First-principles data

Calculations on scandium-doped zinc blende GaN, 16.7 at.% on the cation sublattice (zero pressure, one Ga40Sc8N48 SQS) with DFT (PBEsol) (remark: not checked against measurements) yield an energy difference from the wurtzite phase, E − E_wurtzite of 30.2 meV per formula unit.